1. bare Pt(111) slab, O atom (bonded to 3 Pt of the surface) of adsorbed atomic O, 0.94 nm⁻² coverage: r2SCAN+rVV10 shortest O–Pt_surf bond distance 2.02 angstrom, largest O(adsorbate)–Pt(surface) bond distance 2.03 angstrom, height above the topmost non-hydrogen atom of the adsorbate-free surface 1.1 angstrom